First-principles data

GGA-PBEsol run on BO2N, 2D slab, -0.5% uniaxial strain in its plane, at right angles to a shortest lattice vector finished: in-plane transverse strain = -0.001 %